## TiMnO4 (P21/c), biaxially strained by -1% in the (001) plane
r2SCAN meta-GGA results
a-axis lattice constant: 5.309 Å
cell length b: 4.464 Å
c lattice constant: 5.366 Å
density ρ: 4.754 g/cc
mean NN distance: 1.888 Å
minimum first-shell distance around Mn: 1.864 Å

## P4SO6 (P21/c), at a pressure of 2 GPa
DFT-LDA results
average electron effective mass: 1.24 mₑ

## Ni6BBi2 (Fm-3m), +1% uniaxial strain along [110]
r2SCAN meta-GGA results
density ρ: 11.04 g/cc
mean NN distance: 2.141 Å
minimum first-shell distance around B: 1.972 Å
longest B–neighbour distance in the first coordination sphere: 1.974 Å
average strain perpendicular to the loading direction: -0.439 %

## WCoPt2 (I4/mmm), AFM, alternating (101) planes
SOGGA11 results
remark: doubtful: it includes the strain energy of another functional's geometry
total energy with respect to the ferromagnetically initialised solution: -0.11 meV per Co atom